First-principles data

AlWRu (P3m1, trigonal), (11-20) facet, 5.7 Å film
functional: DFT-PBEsol
density of states within about 0.2 eV of the Fermi level: 0.809 states/eV per atom

MoPt2-type VPt2 (Immm)
functional: DFT (r2SCAN)
density of states within about 0.2 eV of the Fermi level: 0.668 states/eV per atom
mean Fermi velocity: 4.803 10⁵ m/s